reaction BBr3(CO)⁺(g) → BBr3⁺(g) + CO(g); ωB97M-V//ωB97X-D3(BJ) (remark: not checked against measurements); reaction energy for dissociation at 0 K 0.57 eV
gas-phase dissociation SiH(vinyl)⁺ → SiH + C2H3⁺; ωB97M-V//ωB97X-D3(BJ) (remark: not checked against measurements); reaction energy for dissociation at 0 K 3.88 eV
rearranged CuO2⁺ → CuO⁺ + O (gas phase); ωB97M-V//ωB97X-D3(BJ) (remark: not checked against measurements; the double hybrid and the other functionals disagree); reaction energy for dissociation at 0 K 1.57 eV
gas-phase dissociation (SiMe2O)3⁺ → C5H15O3Si3 (SMILES C[Si]1O[Si](C)(C)O[Si](C)(C)O1) + CH3⁺, parent molecule: hexamethylcyclotrisiloxane; ωB97M-V//ωB97X-D3(BJ) (remark: not checked against measurements); reaction energy for dissociation at 0 K 4.75 eV
gas-phase dissociation WO2Et2⁻ → WO2Et + C2H5⁻; ωB97M-V//ωB97X-D3(BJ) (remark: not checked against measurements); reaction energy for dissociation at 0 K 4.77 eV
the gas-phase dissociation TiOBr2⁺ → TiOBr⁺ + Br; ωB97M-V//ωB97X-D3(BJ) (remark: not checked against measurements); reaction energy for dissociation at 0 K 1.46 eV
the gas-phase dissociation Mn(CO)4⁻ → Mn(CO)3⁻ + CO; ωB97M-V//ωB97X-D3(BJ) (remark: not checked against measurements; the double hybrid and the other functionals disagree; a ground state's spin is unsure; spin-contaminated); reaction energy for dissociation at 0 K 1.89 eV
the gas-phase dissociation TeH(CF3)⁺ → Te(CF3)⁺ + H; ωB97M-V//ωB97X-D3(BJ) (remark: not checked against measurements); reaction energy for dissociation at 0 K 2.77 eV
the gas-phase dissociation TiCl3(OSiH3)⁻ → TiCl2(OSiH3)⁻ + Cl; ωB97M-V//ωB97X-D3(BJ) (remark: not checked against measurements; unsure, as CCSD(T) disagrees); reaction energy for dissociation at 0 K 4.69 eV
gas-phase dissociation GeHMe2⁺ → GeMe2 + H⁺; ωB97M-V//ωB97X-D3(BJ) (remark: not checked against measurements; a structure keeps a stray imaginary mode); reaction energy for dissociation at 0 K 8.99 eV
the gas-phase dissociation ZrOI2⁻ → ZrOI + I⁻; ωB97M-V//ωB97X-D3(BJ) (remark: not checked against measurements); reaction energy for dissociation at 0 K 2.96 eV
gas-phase reaction Ti(SiH3)Cl3⁻ → TiCl3⁻ + SiH3; ωB97M-V//ωB97X-D3(BJ) (remark: not checked against measurements; unsure, as CCSD(T) disagrees); reaction energy for dissociation at 0 K 2.24 eV